| formula | space group | method | result |
|---|---|---|---|
| pyrite-type MgSe2 | Pa-3 | r2SCAN+rVV10 | theoretical density 4.53 g cm⁻³; formation energy with respect to competing phases -22 meV/atom; energy of cohesion 3.41 eV per atom |
| Ca1 Sc2 Te4 | P2/m, no. 10 | r2SCAN | theoretical density 4.78 g cm⁻³; formation energy with respect to competing phases 14 meV/atom; energy of cohesion 4.31 eV per atom |
| Cs1 Sb2 Tl4 | R-3m, no. 166 | r2SCAN+rVV10 | theoretical density 7.85 g cm⁻³; formation energy with respect to competing phases 79 meV/atom; energy of cohesion 2.38 eV per atom; electronic density of states at the Fermi level N(EF) 0.47 per eV per atom |
| Ba1 Ge1 O6 Te1 | P312, no. 149 | r2SCAN+U | theoretical density 5.44 g cm⁻³; formation energy with respect to competing phases -55 meV/atom |
| cubic perovskite SrMnO3 | - | r2SCAN+U | theoretical density 5.78 g cm⁻³; formation energy with respect to competing phases 40 meV/atom |
| In2 Pd1 Sr1 | Cmcm, no. 63 | optB86b-vdW | theoretical density 7.22 g cm⁻³; formation energy with respect to competing phases -37 meV/atom; electronic density of states at the Fermi level N(EF) 0.44 per eV per atom |
| Cu2 Mg1 Sn1 Te4 | I-42m, no. 121 | r2SCAN+rVV10 | theoretical density 5.48 g cm⁻³; formation energy with respect to competing phases 28 meV/atom; energy of cohesion 3.28 eV per atom |
| K2Mo2O7 | P-1 | r2SCAN+rVV10 | theoretical density 3.73 g cm⁻³; formation energy with respect to competing phases -19 meV/atom; energy of cohesion 5.35 eV per atom |